DFT results

Task: estimate the r2SCAN result for YNi₃Ag₂ (space group P6/mmm, No. 191).
Answer: DOS within ~0.2 eV of EF 0.707 states/eV per atom

Task: estimate the HSE06 result for LuInN₂ (space group I4₁/amd, No. 141).
Answer: calculated direct band gap 2.238 eV

Task: estimate the PET-OMat-S (machine-learned potential) result for Ir₂Ni₂GeSi (space group P4mm, No. 99) (remark: without LO-TO splitting).
Answer: highest-frequency Γ mode without LO–TO splitting 435 cm^-1

Q: What does HSE06 give for BaLaZn2Ga2 (space group P-3m1)?
A: The minimum optical phonon frequency ω_min at the Γ point (imaginary modes negative) is 49.89 cm^-1.

Task: estimate the PBEsol result for MgCdZn₂O₄ (space group I4̄2m, No. 121).
Answer: ΔHf -1.6 eV atom⁻¹

Task: estimate the SOGGA result for ZnTe (space group F-43m).
Answer: calculated energy gap 1.3 eV
Experimentally, it has a band gap of 2.26 eV (298 K).

Q: What does PBEsol give for Au₂Ge₂BiSb (space group Pm, No. 6) ([001] axis strained uniaxially by -0.5%)?
A: The minimum optical phonon frequency ω_min at the Γ point (imaginary modes negative) is 38.12 cm^-1.

Task: estimate the r2SCAN result for Ru₂CuAl (space group Fm3̄m, No. 225) (remark: without LO-TO splitting).
Answer: highest-frequency Γ mode without LO–TO splitting 337 cm^-1